rev-vdW-DF2 gives HgCl (Fm-3m) an energy of formation of -0.32 eV per atom. In the lab, HgCl (I4/mmm) shows a formation enthalpy of -0.687 eV/atom (298 K).
LDA predicts that intermetallic TiMoAgCu2 (I4mm) (remark: doubtful: it includes the strain energy of another functional's geometry) has an energy of formation of 0.16 eV per atom.
LDA predicts that Ag6SbBi (P-6m2) (remark: doubtful: it includes the strain energy of another functional's geometry) has an energy of formation of 0.30 eV per atom.
r2SCAN predicts that Sc4InN5 (scandium indium nitride) (C2/m) has an energy of formation of -1.74 eV per atom.
PBE+D3(BJ) gives Ge1 Mg3 O4 (Cmmm) an energy of formation of -2.28 eV per atom.
MS2 gives W2MoO9 (tungsten molybdenum oxide) (P-3m1) (remark: doubtful: it includes the strain energy of another functional's geometry) an energy of formation of -1.95 eV per atom.
MS2 predicts that TiWSi2 (titanium tungsten silicide) (Pmm2) (remark: doubtful: it includes the strain energy of another functional's geometry) has an energy of formation of -0.19 eV per atom.
PBEsol predicts that Pb2TiSnO6 (lead titanium tin oxide) (Amm2) has an energy of formation of -1.95 eV per atom.
rSCAN predicts that intermetallic TiNiCu2Al8 (P422) (remark: doubtful: it includes the strain energy of another functional's geometry) has an energy of formation of -0.16 eV per atom.
r²SCAN+D3(BJ) predicts that PbHgS2 (lead mercury sulfide) (R3m) (remark: doubtful: it includes the strain energy of another functional's geometry) has an energy of formation of -0.40 eV per atom.
rSCAN predicts that TiP-type hafnium phosphide (remark: doubtful: it includes the strain energy of another functional's geometry) has an energy of formation of -1.46 eV per atom.
LAK gives La2CH2 (I-4m2) an energy of formation of -0.30 eV per atom.
PBE+SOC gives HfTiSi2 (hafnium titanium silicide) (P2_1/m) (remark: doubtful: it includes the strain energy of another functional's geometry) an energy of formation of -0.77 eV per atom.
LDA predicts that SnCuO2 (tin copper oxide) (P4mm) (remark: doubtful: it includes the strain energy of another functional's geometry) has an energy of formation of -1.00 eV per atom.
RPBE gives W4S3Se5 (P3m1) (P3m1 order with 25% unlike pairs) (remark: doubtful: it includes the strain energy of another functional's geometry) an energy of formation of -0.51 eV per atom.
PW91 predicts that HfTi (R-3m) (remark: doubtful: it includes the strain energy of another functional's geometry) has an energy of formation of 0.13 eV per atom.
PBEsol predicts that Au2AgCu (Fm-3m) has an energy of formation of 0.01 eV per atom.
PBE gives NaAgO (sodium silver oxide) (I4/mmm) (initially I-4m2) an energy of formation of -0.84 eV per atom.
MACE-MPA-0+D3(BJ) (machine-learned potential) predicts that SBN50 (P2/m) has an energy of formation of -2.93 eV per atom.
PET-MAD-S 1.6 (machine-learned potential) predicts that intermetallic Pd3Ag3Sn2 (Pmm2) has an energy of formation of -0.21 eV per atom.
MACE-MPA-0+D3(BJ) (machine-learned potential) predicts that Pb3ZrTi2O9 (lead zirconium titanium oxide) (Cm) has an energy of formation of -2.55 eV per atom.
MS2 predicts that Na2Cd3Se4 (sodium cadmium selenide) (P-43m) (remark: doubtful: it includes the strain energy of another functional's geometry) has an energy of formation of -0.72 eV per atom.
r2SCAN gives indium monosulfide (I4/mcm) an energy of formation of -0.58 eV per atom. Experimentally, InS (Pnnm) has a formation enthalpy of -138.1 kJ/mol (298.15 K).
PBE predicts that TiNbVN3 (titanium niobium vanadium nitride) (P-6m2) (P-6m2 site ordering, fraction of unlike pairs = 0%) has an energy of formation of -1.21 eV per atom.
SevenNet-0 (machine-learned potential) gives Li4CaCdSn2 (R-3m) an energy of formation of -0.42 eV per atom.
LDA gives TiSiC2 (P3m1) (remark: doubtful: it includes the strain energy of another functional's geometry) an energy of formation of -0.12 eV per atom.
optB88-vdW gives S1 Se1 Sn2 (R-3m) an energy of formation of -0.61 eV per atom.
PBEsol predicts that Ba1 O6 Sn1 Sr1 Zr1 (Pmmm) has an energy of formation of -2.86 eV per atom.
MACE-MPA-0 (machine-learned potential) predicts that CaSnCuO3 (calcium tin copper oxide) (P4mm) (remark: doubtful: it includes the strain energy of another functional's geometry) has an energy of formation of -1.59 eV per atom.
PBEsol gives In2HfWO7 (indium hafnium tungsten oxide) (Cm) an energy of formation of -2.09 eV per atom.
r2SCAN gives ZrW2N3 (Immm) an energy of formation of -0.57 eV per atom.
PBE+D3(BJ) predicts that B4 K1 Na7 O10 (P1) (remark: doubtful: it includes the strain energy of another functional's geometry) has an energy of formation of -2.12 eV per atom.